compound, symmetry, experiment, theory, remark, result
monoclinic KYP4O12 (potassium yttrium polyphosphate), P21, -, HSE, -, high-frequency dielectric constant 2.52; index of refraction 1.59; birefringence magnitude 0.019; optical reflectivity at photon energies below Eg 0.052; electronic contribution to the polarizability 19.0 Å³ per formula unit
orthorhombic WO3 (tungsten trioxide), P212121, "WO3 (P21/c): electronic permittivity = 5 (300 K), refractive index = 2.5 (single crystal, 298 K, mean of principal indices, modified Chaulnes method), size of the birefringence = 0.42 (single crystal, 298 K, maximum birefringence, modified Chaulnes method)", HSE, -, high-frequency dielectric constant 4.92; index of refraction 2.22; birefringence magnitude 0.252; optical reflectivity at photon energies below Eg 0.143; electronic contribution to the polarizability 7.19 Å³ per formula unit
triclinic BaGeB2Se6, P1, -, r²SCAN, -, high-frequency dielectric constant 6.81; ε_ionic 4.85; index of refraction 2.61; birefringence magnitude 0.180; optical reflectivity at photon energies below Eg 0.199; electronic contribution to the polarizability 36.8 Å³ per formula unit
orthorhombic BaLaCuTe2S, Cmcm, -, r2SCAN and r2SCAN+rVV10, has imaginary modes, high-frequency dielectric constant 7.61; index of refraction 2.76; birefringence magnitude 0.078; optical reflectivity at photon energies below Eg 0.219; electronic contribution to the polarizability 29.0 Å³ per formula unit; highest longitudinal-optic (LO) polar mode frequency 279 cm-1
rhombohedral K3Ag3As2, R-3m, -, HSE, -, high-frequency dielectric constant 7.01; index of refraction 2.65; birefringence magnitude 0.299; optical reflectivity at photon energies below Eg 0.204; electronic contribution to the polarizability 34.2 Å³ per formula unit
cubic ZnSc2O4, Fd-3m, -, r²SCAN, -, high-frequency dielectric constant 4.15; ε_ionic 11.3; index of refraction 2.04; birefringence magnitude 0.000; optical reflectivity at photon energies below Eg 0.117; electronic contribution to the polarizability 10.2 Å³ per formula unit
BiSb3Se6, P21/m, -, r2SCAN and r2SCAN+rVV10, -, high-frequency dielectric constant 15.7; ε_ionic 63.2; index of refraction 3.96; birefringence magnitude 0.798; optical reflectivity at photon energies below Eg 0.356; electronic contribution to the polarizability 56.3 Å³ per formula unit
scheelite-type scandium vanadate, -, -, HSE, -, high-frequency dielectric constant 5.02; index of refraction 2.24; birefringence magnitude 0.142; optical reflectivity at photon energies below Eg 0.147; electronic contribution to the polarizability 8.54 Å³ per formula unit
orthorhombic AgAlTeSe, I212121, -, HSE, -, high-frequency dielectric constant 6.54; index of refraction 2.56; birefringence magnitude 0.054; optical reflectivity at photon energies below Eg 0.192; electronic contribution to the polarizability 16.8 Å³ per formula unit
triclinic SnBSe3, P1, -, HSE, -, high-frequency dielectric constant 8.64; index of refraction 2.94; birefringence magnitude 0.811; optical reflectivity at photon energies below Eg 0.242; electronic contribution to the polarizability 21.1 Å³ per formula unit
MgCr2SnSe6, R3, -, HSE, -, high-frequency dielectric constant 11.6; index of refraction 3.41; birefringence magnitude 0.067; optical reflectivity at photon energies below Eg 0.299; electronic contribution to the polarizability 41.3 Å³ per formula unit
Ag2BeSiSe4, I-4, -, r²SCAN, -, high-frequency dielectric constant 6.87; ε_ionic 2.49; index of refraction 2.62; birefringence magnitude 0.088; optical reflectivity at photon energies below Eg 0.201; electronic contribution to the polarizability 28.2 Å³ per formula unit